crystal & symmetry & system & method & remark & lowest Γ-point phonon frequency excluding acoustic modes (imaginary reported as negative) [1/cm] \\
\hline
Ag$_{2}$CdSiSSe$_{3}$ & Cm & ε$_{biax}$ = +2% in the (001) plane & HSE12 & - & 37.65 \\
CdSiF6 & R-3 & +2% biaxial strain in the (10-10) plane, other dimensions held & SevenNet-0 (machine-learned potential) & - & 86.12 \\
intermetallic VFe & P2$_{1}$/m & - & r2SCAN meta-GGA & not the ground state; doubtful: the cells may differ in a second way, such as a distortion that only some of them made, so their differences needn't come from the stated change & 168.4 \\
Cs2K2ZnP2 & R-3m & +1.5% biaxial strain in the (11-20) plane, other dimensions held & DFT (PBEsol) & - & 39.77 \\
palladium silicide PdSi$_{2}$ & Pnnm & - & r2SCAN meta-GGA & - & 69.51 \\
Ga$_{4}$Al$_{4}$TeSe$_{7}$ & P3m1 & - & PET-MAD-S 1.6+D3(BJ) (machine-learned potential) & - & 12.39 \\
Ge$_{2}$NiH$_{6}$ & P$\bar{3}$m1 & - & rVV10 & - & 49.12 \\
strontium aluminum tantalum oxide Sr$_{2}$AlTaO$_{6}$ & I4/m & - & PET-MAD-S 1.6 (machine-learned potential) & - & 58.91 \\
titanium tungsten carbide TiW$_{2}$C$_{2}$ & Immm & - & SevenNet-l3i5 (machine-learned potential) & - & 103.2 \\
intermetallic NbRu$_{2}$Pt & P4/mmm & [100]–[001] shear strain: +1.12% & r2SCAN meta-GGA & - & 123.6 \\
Ir2CuPt & Fm-3m & - & PET-OMat-S (machine-learned potential) & - & 85.08 \\
intermetallic Ru$_{3}$Zn & P$\bar{6}$m2 & ε$_{biax}$ = +2% in the (10$\bar{1}$0) plane & DFT (PBEsol) & - & 86.19 \\